DFT results

compound & system & theory & remark & result \\
\hline
non-crystalline Ga-Zn oxide of metal composition Ga:Zn = 1:1 & Ga atom (bonded to 4 O at 1.78 to 1.89 Å) (the lower in coupling of 2 such), no defects, quench #4 & r2SCAN with semicore states & such values missed their lab check; a learned potential made the glass & gallium-71 quadrupolar coupling C_Q -20.9 MHz \\
non-crystalline Ga-Zn oxide of metal composition Ga:Zn = 2:1 & Ga atom (bonded to 4 O; 3.04 Å from the defect) at interstitial H (charge -1; as H on metal; nearest metals Ga at 1.6 Å, Zn at 1.9 Å, Ga at 3.0 Å, Ga at 3.3 Å and Ga at 3.6 Å) & HSE06 on r2SCAN geometries & such values missed their lab check; a learned potential made the glass; usually not the lowest form at this charge; includes a lasting rearrangement of the glass & gallium-71 quadrupolar coupling C_Q -13.2 MHz \\
amorphous In-Ga oxide (In:Ga = 1:2) & Ga atom (bonded to 6 O; 3.11 Å from the defect) at an O vacancy with one H 3.6 Å away (charge -1; as H on metal; the missing O was bonded to 1 In and 2 Ga; the metals nearest to the vacant site are In at 1.5 Å, Ga at 1.7 Å, In at 2.5 Å, Ga at 3.0 Å and Ga at 3.3 Å) & LAK on r2SCAN geometries & such values missed their lab check; a learned potential made the glass; metals trap two of the electrons, and in HSE06 such forms are almost never as stable as charge +1 & gallium-71 quadrupolar coupling C_Q 18.8 MHz \\
amorphous Ga-Zn oxide (Ga:Zn = 5:1) & Ga atom (with a share of the trapped electrons; neighbours O at 1.84, 1.91 and 1.94 Å; nearest metal Ga at 2.40 Å; 3.2 Å from the defect) at interstitial H (charge -1; as a hydroxyl; nearest metals Ga at 2.5 Å, Ga at 2.8 Å, Ga at 2.8 Å, Ga at 2.8 Å and Zn at 3.2 Å) & LAK on r2SCAN geometries & such values missed their lab check; a learned potential made the glass; metals trap two of the electrons & gallium-71 quadrupolar coupling C_Q -24.5 MHz; electric field gradient asymmetry parameter 0.25 \\
non-crystalline In-Ga oxide of metal composition In:Ga = 2:1 & Ga atom (bonded to 5 O; 3.48 Å from the defect) at interstitial H (charge -1; as a hydroxyl; nearest metals In at 2.8 Å, In at 2.8 Å, In at 3.0 Å, In at 3.0 Å and In at 3.2 Å) & DFT (r2SCAN) & such values missed their lab check; a learned potential made the glass; metals trap two of the electrons, and in HSE06 such forms are almost never as stable as charge +1; includes a lasting rearrangement of the glass & gallium-71 quadrupolar coupling C_Q -18.0 MHz; electric field gradient asymmetry parameter 0.51 \\
Ga$_{2}$O$_{3}$ in the amorphous phase & Ga atom (bonded to 4 O at 1.82 to 1.87 Å) (the lower in coupling of 2 such), no defects, quench #8 & LAK on r2SCAN geometries & such values missed their lab check; a learned potential made the glass & gallium-71 quadrupolar coupling C_Q -16.1 MHz \\
amorphous In-Ga-Zn oxide (In:Ga:Zn = 1:4:1) & Ga atom (bonded to 4 O; 3.28 Å from the defect) at interstitial H (charge +1; as a hydroxyl; nearest metals Ga at 2.2 Å, Zn at 2.4 Å, Ga at 2.7 Å, In at 2.8 Å and In at 2.9 Å) & LAK on r2SCAN geometries & such values missed their lab check; a learned potential made the glass & gallium-71 quadrupolar coupling C_Q 10.5 MHz \\
amorphous oxide with a metal composition of In:Ga:Zn = 2:3:1 & Ga atom (with a share of the trapped electrons; neighbours O at 1.91, 1.92 and 2.09 Å; nearest metal In at 2.82 Å; 2.26 Å from the defect) at an O vacancy holding one H (charge -1; as H on metal; the missing O was bonded to 1 In, 1 Ga and 1 Zn; nearest metals In at 1.8 Å, Zn at 2.1 Å, Ga at 2.3 Å, In at 3.2 Å and In at 3.3 Å) & LAK on r2SCAN geometries & such values missed their lab check; a learned potential made the glass; it may ionize in a larger cell; metals trap two of the electrons, and in HSE06 such forms are almost never as stable as charge +1; includes a lasting rearrangement of the glass & gallium-71 quadrupolar coupling C_Q -30.3 MHz; electric field gradient asymmetry parameter 0.74 \\